{"formula": "free-standing (011) slab of polar orthorhombic (Pca21) ZrO₂ with 8 cation layers", "case": "polar axis c, with 3 H2O taken up on each face per 38 Å² cell", "xc": "one-shot HSE06 on r2SCAN+rVV10 orbitals and geometries", "remark": "this method missed its lab check; sensitive to the arrangement of H; the k-mesh can miss a band edge", "IE from the bulk valence band edge (P⁺ face) [eV]": 6.41, "ionisation energy from the bulk band edge (polarisation's negative face) [eV]": 8.47}
{"formula": "tetragonal (P4mm) PbTiO₃(001) sandwiched between short-circuited Pt(001) electrodes", "case": "17 cation planes thick, ending in PbO, fcc Pt strained to fit the film, abrupt single-domain model, with La in place of all the outermost cations at its top interface, polarized away from the top interface", "xc": "r2SCAN+rVV10", "remark": "not checked against measurements", "out-of-plane strain at the film center relative to bulk with the same in-plane lattice parameters [%]": -0.9, "avg. out-of-plane polar cation–anion offset (bulk) [angstrom]": 0.41}
{"formula": "amorphous SiO2 with 4.1 OH per nm²", "case": "reaction O-H* + MoCp2H2 → O-MoH(C5H5)2* + H2 (MoCp2H2 = bis(cyclopentadienyl)dihydridomolybdenum) at a full inhibitor layer of bis(dimethylamino)dimethylsilane (bound by SiMe2(NMe2)2 + H* → SiC4H12N* + C2H7N; 2.1 per nm²), 1.45 nm² cell, gas at 10 Pa", "xc": "transition-state theory on rev-vdW-DF2//r2SCAN+rVV10", "remark": "not checked against measurements; a spectator ligand has slipped on or left its metal; an unconfirmed saddle; one patch of a glass that a learned potential made; the separated products may be too high; the slab has a lower form; with estimated vibrations", "log10(net TOF / s⁻¹) at 150 °C, without competing reactions": -28.3, "log10(net TOF / s⁻¹) at 250 °C, without competing reactions": -23.0, "log10(net TOF / s⁻¹) at 350 °C, without competing reactions": -19.3}
{"formula": "GaP", "case": "Va_P–Si_Ga complex, in its lowest form at each charge", "xc": "r²SCAN", "remark": "the pair may not be bound; not checked against measurements", "relaxation volume for q = +2, E_F at the VBM [Å3]": 1.6, "relaxation volume (charge state +2, electron reservoir at the CBM) [Å3]": -4.5, "∂E^f/∂ε_biax, (001) plane, tensile ε > 0, q = +2, E_F = VBM [meV/%]": -10, "lowest slope of formation energy vs. tensile strain among defect orientations, uniaxial stress along [110], charge +2, Fermi level at the valence band maximum [meV/%]": -8, "max ∂E_form/∂ε for [110] uniaxial stress, tension positive, maximum taken over orientations, charge state q = +2, ε_F = VBM [meV/%]": -2}
{"formula": "the reaction AlH(N(CH3)3)* → Al(N(CH3)3)* + H* on Ir(111)", "xc": "harmonic transition-state theory on rev-vdW-DF2", "remark": "this method missed its lab check on barriers; a bond is so stretched that an adsorbate may be little more than its pieces", "log10(k_1/s⁻¹), forward step, T = 200 °C": 12.2, "log10(k_1/s⁻¹), forward step, T = 300 °C": 12.4, "log10(k_1/s⁻¹), forward step, T = 400 °C": 12.5}
{"formula": "InGaZnO₄", "sg": "P2/m", "case": "Va_O–Va_O complex, with its cations ordered, on the O site with 2 Ga + 2 Zn neighbours at a mean 1.99 Å and the O site with 2 Ga + 2 Zn neighbours at a mean 1.99 Å, net spin 1 μB at charge +1 and 0 μB at charge 0, in a metastable form at charge +1", "xc": "HISS", "remark": "one charge is never the lowest (negative U); this method missed its lab check", "transition level ε(+/0) measured from the VBM [eV]": 3.00, "transition level ε(+/0) measured down from the CBM [eV]": 1.05}
{"formula": "otherwise H-terminated 4H-SiC(0001) with bilayer steps", "case": "reaction C2H4(g) → C2H4* (addition to dangling bonds; one C atom bonds to the bare site) at a bare C atom at a step's edge, a neighbouring C bears H, 2.62 nm² cell", "xc": "ωB97M-V//r2SCAN+rVV10", "remark": "r2SCAN+rVV10 missed its lab check on barriers", "activation energy from the adsorbed state [eV]": 0.47, "energy of the transition state above the separated reactants [eV]": 0.18, "reverse activation energy [eV]": 0.73, "ΔE‡_overall, largest rise from any state to a subsequent one [eV]": 0.47}
{"formula": "M-phase (P21/c) ZrO₂ (-111) film with 6 layers of metal ions and vacuum on both sides", "case": "bare, doped with 2 Al for Zr and 1 O vacancy per 44 Å² cell, dopants in the second cation layer", "xc": "r2SCAN on r2SCAN+rVV10 geometries", "remark": "the same calculation in r2SCAN+rVV10 missed its lab check; the doped film is only metastable with the dopants in the middle", "energy change on moving Al from the slab center to the given site (negative if downhill) [eV per Al]": -0.398}